Simulation summary

[DFT-r2SCAN] n = 2 Ruddlesden–Popper Sr3Ti2O7, shear strain of +0.75% between the [100] and [001] directions: mean distance to the nearest neighbour = 2.109 Å, shortest distance from O to its first shell of neighbours = 1.947 Å, longest distance from O to its first shell of neighbours = 1.985 Å
[DFT-r2SCAN] ZrVGa (space group P4/nmm), on the lattice of ZrVSi: mean distance to the nearest neighbour = 2.627 Å, mean distance from the Ga site to its 9 nearest neighbours = 2.669 Å
[DFT-r2SCAN] Sc4PAs3 (space group Cmmm), +3% uniaxial strain along [010], other dimensions held: mean distance to the nearest neighbour = 2.711 Å, shortest distance from As to its first shell of neighbours = 2.718 Å, longest distance from As to its first shell of neighbours = 2.829 Å
[DFT-r2SCAN] K2Na2GeO4 (space group C2/m), on the lattice of K2Na2SnO4: mean distance to the nearest neighbour = 2.152 Å, mean distance from the Ge site to its 6 nearest neighbours = 2.072 Å
[DFT-r2SCAN] SrHfAu2 (space group P4/mmm), at the lattice parameters of SrHfPd2: mean distance to the nearest neighbour = 2.949 Å, mean distance from the Au site to its 5 nearest neighbours = 2.868 Å
[rev-vdW-DF2] BiSeCl (space group P6_3mc), at the lattice parameters of BiTeCl: mean distance to the nearest neighbour = 2.922 Å, mean distance from the Se site to its 3 nearest neighbours = 2.893 Å
[DFT-HSE06] CrSbF6 (space group R-3), shear strain of +4.5% between the [1-100] and [0001] directions: mean distance to the nearest neighbour = 1.947 Å, shortest distance from Sb to its first shell of neighbours = 2.180 Å, longest distance from Sb to its first shell of neighbours = 2.215 Å
[DFT-r2SCAN] Mo8NbW (space group P-1), on the lattice of Mo8CrW: mean distance to the nearest neighbour = 2.692 Å, mean distance from the Nb site to its 8 nearest neighbours = 2.719 Å
[DFT-r2SCAN] TiTa2W (space group P4/mmm), at the lattice parameters of TiTa2Cr: mean distance to the nearest neighbour = 2.739 Å, mean distance from the W site to its 8 nearest neighbours = 2.720 Å
[DFT-r2SCAN] IrNi (space group P4/mmm), at the lattice parameters of IrRh: mean distance to the nearest neighbour = 2.697 Å, mean distance from the Ni site to its 12 nearest neighbours = 2.702 Å
[HSE06+D3] SrCaI4 (space group P2/m), (100) biaxial strain, ε∥ = +2%, ε⊥ = 0: mean distance to the nearest neighbour = 3.198 Å, shortest distance from I to its first shell of neighbours = 3.172 Å, longest distance from I to its first shell of neighbours = 3.307 Å
[r2SCAN+rVV10] Ti3S2Se3Te (space group P3m1), shear strain of +1.8% between the [11-20] and [1-100] directions: mean distance to the nearest neighbour = 2.507 Å, shortest distance from Ti to its first shell of neighbours = 2.418 Å, longest distance from Ti to its first shell of neighbours = 2.779 Å
[DFT-HSE06] Zn4SeS2Te (space group Cm), ε = +3.6% along [100], all other strain components zero: mean distance to the nearest neighbour = 2.439 Å, shortest distance from Se to its first shell of neighbours = 2.474 Å, longest distance from Se to its first shell of neighbours = 2.583 Å
[DFT-r2SCAN] TiO2-II, shear strain of +1.8% between the [001] and [100] directions: mean distance to the nearest neighbour = 1.870 Å, shortest distance from O to its first shell of neighbours = 1.865 Å, longest distance from O to its first shell of neighbours = 2.105 Å
[DFT-PBEsol] ScSbSe (space group I4/mmm), at the lattice parameters of ScAsSe: mean distance to the nearest neighbour = 2.683 Å, mean distance from the Sb site to its 4 nearest neighbours = 2.624 Å
[DFT-r2SCAN] Ba2CdCaSe4 (space group P2/m), at the lattice parameters of Ba2SrCaSe4: mean distance to the nearest neighbour = 3.119 Å, mean distance from the Cd site to its 6 nearest neighbours = 3.048 Å
[DFT-r2SCAN] Al2S2Se (space group Cc), at the lattice parameters of Ga2S2Se (remark: doubtful: two programs disagree under PBEsol): mean distance to the nearest neighbour = 2.252 Å
[DFT-r2SCAN] CaFeO3 (space group Pm-3m), at the lattice parameters of BaFeO3: mean distance to the nearest neighbour = 2.133 Å, mean distance from the Ca site to its 12 nearest neighbours = 2.785 Å
[DFT-r2SCAN] PdCo8 (space group I4/mmm), (001) biaxial strain, ε∥ = +3%, ε⊥ = 0: mean distance to the nearest neighbour = 2.506 Å, shortest distance from Pd to its first shell of neighbours = 2.605 Å, longest distance from Pd to its first shell of neighbours = 2.640 Å
[DFT-r2SCAN] Sr2Ga3Ge (space group Pmm2), at the lattice parameters of Sr2Al3Ge: mean distance to the nearest neighbour = 2.843 Å, mean distance from the Ga site to its 3 nearest neighbours = 2.531 Å
[DFT-r2SCAN] AuPbAs (space group P3m1), on the lattice of AuSnAs: mean distance to the nearest neighbour = 2.659 Å, mean distance from the Pb site to its 6 nearest neighbours = 2.931 Å
[DFT-r2SCAN] Al2RuPd (space group Fm-3m), at the lattice parameters of Hf2RuPd: mean distance to the nearest neighbour = 2.833 Å, mean distance from the Al site to its 8 nearest neighbours = 2.833 Å
[r2SCAN+D3(BJ)] AgHSe (space group Aem2), +3% biaxial strain in the (100) plane, other dimensions held: mean distance to the nearest neighbour = 1.818 Å, shortest distance from H to its first shell of neighbours = 1.471 Å, longest distance from H to its first shell of neighbours = 1.471 Å
[DFT-r2SCAN] V3O4 (space group I4/mmm), at the lattice parameters of Ti3O4 (remark: doubtful: the cells may be in different spin or electronic states, so their differences needn't come from the stated change): mean distance to the nearest neighbour = 2.009 Å, mean distance from the V site to its 6 nearest neighbours = 2.047 Å
[DFT-PBEsol] AuAgIn4 (space group P2/m), at the lattice parameters of AuAgSn4: mean distance to the nearest neighbour = 2.860 Å, mean distance from the In site to its 10 nearest neighbours = 3.164 Å
[DFT-r2SCAN] KAgSiF6 (space group P312), on the lattice of RbAgSiF6: mean distance to the nearest neighbour = 1.909 Å, mean distance from the K site to its 6 nearest neighbours = 2.813 Å
[DFT-PBEsol] SbRuO3 (space group R3c), at the lattice parameters of SbCrO3: mean distance to the nearest neighbour = 2.068 Å, mean distance from the Ru site to its 6 nearest neighbours = 2.031 Å
[DFT-r2SCAN] Rh4As4Te3S (space group Cm), at the lattice parameters of Rh4As4Se3S: mean distance to the nearest neighbour = 2.410 Å, mean distance from the Te site to its 4 nearest neighbours = 2.531 Å
[DFT-r2SCAN] InGa3P2Sb2 (space group P3m1), (0001) biaxial strain, ε∥ = +3%, ε⊥ = 0: mean distance to the nearest neighbour = 2.557 Å, shortest distance from In to its first shell of neighbours = 2.595 Å, longest distance from In to its first shell of neighbours = 2.617 Å
[DFT-r2SCAN] RbCu3SSe (space group P3m1), at the lattice parameters of CsCu3SSe: mean distance to the nearest neighbour = 2.420 Å, mean distance from the Rb site to its 6 nearest neighbours = 3.594 Å
[DFT-r2SCAN] Mg2CdBN3 (space group P6_3/mmc), at the lattice parameters of Mg2ZnBN3: mean distance to the nearest neighbour = 1.738 Å, mean distance from the Cd site to its 3 nearest neighbours = 1.988 Å
[DFT-r2SCAN] AlZr3 (space group Pmm2), at the lattice parameters of MgZr3: mean distance to the nearest neighbour = 3.124 Å, mean distance from the Al site to its 12 nearest neighbours = 3.182 Å